Calculated properties

When an In atom (bonded to 6 O at 2.09 to 2.58 Å) in amorphous phase of In-Ga-Zn-O with 3:1:1 cation stoichiometry (quenched structure 8, no defects) is calculated with LAK on r2SCAN geometries (remark: such values missed their lab check, which had only other elements; a learned potential made the glass), the QCC C_Q for In-115 is 163 MHz.

When an In atom (bonded to 5 O; to 6 O without the defect; 3.56 Å from the defect) at an O vacancy holding two H (charge 0; as two H on metals; the missing O was bonded to 1 In, 2 Ga and 1 Zn; nearest metals Ga at 1.7 Å, Zn at 1.8 Å, In at 2.2 Å, Ga at 3.1 Å and In at 3.7 Å) in amorphous phase of In-Ga-Zn-O with 2:1:1 cation stoichiometry is calculated with LAK on r2SCAN geometries (remark: such values missed their lab check, which had only other elements; a learned potential made the glass; the sign means little, as η is near 1), the QCC C_Q for In-115 is 170 MHz.

We ran r²SCAN on an In atom (bonded to 5 O; to 6 O without the defect; 2.83 Å from the defect) at an O vacancy with one H 2.0 Å away (charge -1; as H on metal; the missing O was bonded to 3 In and 1 Zn; the metals nearest to the vacant site are Zn at 1.5 Å, In at 2.0 Å, In at 2.3 Å, In at 2.8 Å and In at 3.0 Å) in amorphous ternary oxide containing indium and zinc in a mole ratio of 1 to 1 (remark: such values missed their lab check, which had only other elements; a learned potential made the glass; it may ionize in a larger cell; metals trap two of the electrons, and in HSE06 such forms are almost never as stable as charge +1) and found that its QCC C_Q for In-115 is 179 MHz and its quadrupolar asymmetry is 0.38.

We ran HSE06 on r2SCAN geometries on an In atom (bonded to 5 O; 2.84 Å from the defect) at interstitial H (charge +1; as a hydroxyl; nearest metals Zn at 2.5 Å, In at 2.7 Å, In at 2.8 Å, In at 2.8 Å and In at 3.4 Å) in amorphous phase of In-Ga-Zn-O with 10:1:1 cation stoichiometry (remark: such values missed their lab check, which had only other elements; a learned potential made the glass) and found that its QCC C_Q for In-115 is -352 MHz.

We ran r2SCAN with semicore states on an In atom (bonded to 5 O at 2.04 to 2.27 Å) in amorphous phase of In-Ga-Zn-O with 3:2:1 cation stoichiometry (quenched structure 7, no defects) (remark: such values missed their lab check, which had only other elements; a learned potential made the glass) and found that its QCC C_Q for In-115 is -287 MHz.

When an In atom (neighbours O at 2.10, 2.10, 2.11, 2.14 and 2.28 Å; nearest metal In at 3.11 Å; 2.84 Å from the defect) at an O vacancy (charge +2; the missing O was bonded to 2 In and 1 Zn; nearest metals Zn at 2.3 Å, In at 2.3 Å, In at 2.8 Å, In at 3.1 Å and In at 3.2 Å) in amorphous In-Ga-Zn oxide (In:Ga:Zn = 2:1:3) is calculated with LAK on r2SCAN geometries (remark: such values missed their lab check, which had only other elements; a learned potential made the glass), the QCC C_Q for In-115 is 323 MHz and the quadrupolar asymmetry is 0.32.

When an In atom (neighbours O at 2.11, 2.15, 2.21, 2.26 and 2.26 Å; H at 1.85 Å; nearest metal Ga at 3.01 Å; 1.85 Å from the defect) at an O vacancy holding one H (charge -1; as H on metal; the missing O was bonded to 2 In and 1 Ga; nearest metals In at 1.9 Å, In at 2.0 Å, Ga at 2.8 Å, In at 3.4 Å and In at 3.4 Å) in amorphous ternary oxide containing indium and gallium in a mole ratio of 2 to 1 is calculated with HSE06 on r2SCAN geometries (remark: such values missed their lab check, which had only other elements; a learned potential made the glass; it may ionize in a larger cell; metals trap two of the electrons, and in HSE06 such forms are almost never as stable as charge +1; includes a lasting rearrangement of the glass), the QCC C_Q for In-115 is 236 MHz and the quadrupolar asymmetry is 0.45.

We ran r2SCAN with semicore states on an In atom (bonded to 6 O at 2.06 to 2.22 Å) in amorphous In-Zn oxide (In:Zn = 1:2) (defect-free, quenched sample 5) (remark: such values missed their lab check, which had only other elements; a learned potential made the glass) and found that its QCC C_Q for In-115 is -170 MHz.

When an In atom (neighbours O at 2.02, 2.04, 2.16 and 2.38 Å; H at 1.78 Å; nearest metal Zn at 3.11 Å; 1.78 Å from the defect) at an O vacancy holding two H (charge 0; as two H on metals; the missing O was bonded to 3 In; nearest metals In at 2.1 Å, In at 2.2 Å, In at 2.2 Å, In at 3.0 Å and In at 3.4 Å) in amorphous In-Ga-Zn oxide (In:Ga:Zn = 4:1:1) is calculated with HSE06 on r2SCAN geometries (remark: such values missed their lab check, which had only other elements; a learned potential made the glass), the QCC C_Q for In-115 is -278 MHz and the quadrupolar asymmetry is 0.82.

When an In atom (bonded to 5 O; 3.54 Å from the defect) at interstitial H (charge +1; as a hydroxyl; nearest metals Ga at 2.4 Å, Ga at 2.5 Å, Ga at 2.5 Å, Ga at 2.6 Å and In at 3.2 Å) in amorphous ternary oxide containing indium and gallium in a mole ratio of 1 to 1 is calculated with HSE06 on r2SCAN geometries (remark: such values missed their lab check, which had only other elements; a learned potential made the glass), the QCC C_Q for In-115 is 247 MHz.

We ran HSE06 on r2SCAN geometries on an In atom (bonded to 6 O; 3.55 Å from the defect) at an O vacancy with one H 3.8 Å away (charge -1; as H on metal; the missing O was bonded to 3 In; the metals nearest to the vacant site are In at 1.8 Å, In at 1.9 Å, In at 2.2 Å, In at 3.5 Å and In at 3.5 Å) in amorphous In2O3 (remark: such values missed their lab check, which had only other elements; a learned potential made the glass; it may ionize in a larger cell; metals trap two of the electrons, and in HSE06 such forms are almost never as stable as charge +1) and found that its QCC C_Q for In-115 is 211 MHz.

We ran r²SCAN on an In atom (bonded to 5 O; to 6 O without the defect; 3.18 Å from the defect) at interstitial H (charge -1; as H on metal; nearest metals In at 1.8 Å, Ga at 1.9 Å, In at 2.5 Å, Zn at 2.6 Å and In at 3.2 Å) in amorphous phase of In-Ga-Zn-O with 2:3:1 cation stoichiometry (remark: such values missed their lab check, which had only other elements; a learned potential made the glass; usually not the lowest form at this charge) and found that its QCC C_Q for In-115 is -198 MHz and its quadrupolar asymmetry is 0.54.

When an In atom (bonded to 5 O; to 6 O without the defect; 3.32 Å from the defect) at an O vacancy (charge 0; the missing O was bonded to 1 In and 2 Ga; nearest metals In at 1.7 Å, Ga at 1.8 Å, Ga at 2.8 Å, Ga at 3.1 Å and In at 3.3 Å) in amorphous ternary oxide containing indium and gallium in a mole ratio of 1 to 2 is calculated with LAK on r2SCAN geometries (remark: such values missed their lab check, which had only other elements; a learned potential made the glass; includes a lasting rearrangement of the glass), the QCC C_Q for In-115 is 162 MHz.

We ran LAK on r2SCAN geometries on an In atom (bonded to 4 O; 3.05 Å from the defect) at an O vacancy holding two H (charge +2; as one H on metal and a hydroxyl; the missing O was bonded to 4 In; nearest metals In at 1.9 Å, In at 2.0 Å, In at 2.4 Å, In at 2.6 Å and In at 3.3 Å) in amorphous ternary oxide containing indium and zinc in a mole ratio of 2 to 1 (remark: such values missed their lab check, which had only other elements; a learned potential made the glass; includes a lasting rearrangement of the glass) and found that its QCC C_Q for In-115 is -329 MHz.

We ran r²SCAN on an In atom (bonded to 6 O; 3.91 Å from the defect) at an O vacancy with one H 3.4 Å away (charge -1; as H on metal; the missing O was bonded to 3 In and 1 Zn; the metals nearest to the vacant site are In at 1.7 Å, In at 2.0 Å, In at 2.4 Å, In at 2.5 Å and Zn at 3.7 Å) in amorphous ternary oxide containing indium and zinc in a mole ratio of 5 to 1 (remark: such values missed their lab check, which had only other elements; a learned potential made the glass; the structure isn't a minimum in HSE06; it may ionize in a larger cell; metals trap two of the electrons, and in HSE06 such forms are almost never as stable as charge +1) and found that its QCC C_Q for In-115 is 332 MHz and its quadrupolar asymmetry is 0.73.

When an In atom (bonded to 5 O; to 6 O without the defect; 3.57 Å from the defect) at an O vacancy (charge +2; the missing O was bonded to 3 Ga; nearest metals Ga at 1.9 Å, Ga at 2.1 Å, Ga at 2.4 Å, Ga at 3.3 Å and Ga at 3.3 Å) in amorphous phase of In-Ga-Zn-O with 1:3:2 cation stoichiometry is calculated with HSE06 on r2SCAN geometries (remark: such values missed their lab check, which had only other elements; a learned potential made the glass; includes a lasting rearrangement of the glass), the QCC C_Q for In-115 is -302 MHz.

When an In atom (bonded to 6 O; 3.19 Å from the defect) at an O vacancy (charge +2; the missing O was bonded to 3 In; nearest metals In at 2.5 Å, In at 2.6 Å, In at 2.9 Å, Ga at 3.1 Å and In at 3.2 Å) in amorphous ternary oxide containing indium and gallium in a mole ratio of 3 to 1 is calculated with LAK on r2SCAN geometries (remark: such values missed their lab check, which had only other elements; a learned potential made the glass; includes a lasting rearrangement of the glass), the QCC C_Q for In-115 is 181 MHz.

When an In atom (with a share of the trapped electrons; neighbours O at 2.11, 2.17, 2.22 and 2.31 Å; nearest metal In at 2.84 Å; 2.1 Å from the defect) at an O vacancy with one H 2.9 Å away (charge -1; as H on metal; the missing O was bonded to 2 Ga and 1 Zn; the metals nearest to the vacant site are In at 2.1 Å, In at 2.1 Å, Zn at 2.2 Å, Zn at 3.3 Å and Ga at 3.4 Å) in amorphous In-Ga-Zn oxide (In:Ga:Zn = 2:1:2) is calculated with HSE06 on r2SCAN geometries (remark: such values missed their lab check, which had only other elements; a learned potential made the glass; it may ionize in a larger cell; metals trap two of the electrons, and in HSE06 such forms are almost never as stable as charge +1; includes a lasting rearrangement of the glass; the sign means little, as η is near 1), the QCC C_Q for In-115 is 93 MHz and the quadrupolar asymmetry is 0.84.

We ran HSE06 on r2SCAN geometries on an In atom (bonded to 5 O; 3.64 Å from the defect) at an O vacancy holding two H (charge +2; as one H on metal and a hydroxyl; the missing O was bonded to 3 In and 1 Zn; nearest metals Zn at 1.7 Å, In at 2.0 Å, In at 2.6 Å, In at 3.0 Å and In at 3.6 Å) in amorphous ternary oxide containing indium and zinc in a mole ratio of 1 to 3 (remark: such values missed their lab check, which had only other elements; a learned potential made the glass) and found that its QCC C_Q for In-115 is 275 MHz.

We ran r²SCAN on an In atom (bonded to 4 O; 3.34 Å from the defect) at an O vacancy (charge +2; the missing O was bonded to 3 Ga; nearest metals Ga at 2.3 Å, Ga at 2.3 Å, Ga at 2.9 Å, Zn at 3.0 Å and Ga at 3.0 Å) in amorphous phase of In-Ga-Zn-O with 1:4:1 cation stoichiometry (remark: such values missed their lab check, which had only other elements; a learned potential made the glass; includes a lasting rearrangement of the glass) and found that its QCC C_Q for In-115 is -179 MHz and its quadrupolar asymmetry is 0.55.

We ran r²SCAN on an In atom (bonded to 4 O and 1 H; to 5 O without the defect; 2.17 Å from the defect) at an O vacancy holding two H (charge +2; as one H on metal and a hydroxyl; the missing O was bonded to 2 In and 1 Ga; nearest metals Ga at 1.8 Å, In at 2.3 Å, In at 2.4 Å, Zn at 3.4 Å and Zn at 3.7 Å) in amorphous phase of In-Ga-Zn-O with 5:1:6 cation stoichiometry (remark: such values missed their lab check, which had only other elements; a learned potential made the glass) and found that its QCC C_Q for In-115 is -334 MHz and its quadrupolar asymmetry is 0.72.

We ran HSE06 on r2SCAN geometries on an In atom (bonded to 4 O; 2.86 Å from the defect) at an O vacancy (charge +2; the missing O was bonded to 1 In and 2 Ga; nearest metals Ga at 2.2 Å, Ga at 2.4 Å, Ga at 2.8 Å, Ga at 2.8 Å and In at 2.9 Å) in amorphous ternary oxide containing indium and gallium in a mole ratio of 1 to 5 (remark: such values missed their lab check, which had only other elements; a learned potential made the glass) and found that its QCC C_Q for In-115 is -395 MHz.

We ran r2SCAN with semicore states on an In atom (bonded to 6 O at 2.12 to 2.28 Å) in amorphous phase of In-Ga-Zn-O with 1:2:1 cation stoichiometry (quenched structure 7, no defects) (remark: such values missed their lab check, which had only other elements; a learned potential made the glass) and found that its QCC C_Q for In-115 is 169 MHz.